β-Si3N4(0001) surface with 6.0 NH2 and 6.0 NH groups per nm², N atom (in Cl2H3N2Si; bonded to 2 H and N; accepting an H bond from N, donating an H bond to N) of the adsorbed product of the step N-SiCl3* + N2H4 → N-SiCl2(NHNH2)* + HCl (earlier: SiCl4 binds at N-H and loses Cl as HCl), θ = 0.67 nm⁻² by r2SCAN ΔSCF on r2SCAN+rVV10 geometries (remark: its lab check passed, but had no case like this; the product may have lower forms) -> N 1s BE (vs. E_vac of the adsorbate-free surface, one-point calibration to experiment) 404.49 eV, N 1s CLS relative to the substrate component 4.07 eV, initial-state contribution to the N 1s core-level shift relative to the substrate peak 2.61 eV, relaxation contribution to the N 1s chemical shift with respect to the substrate peak 1.46 eV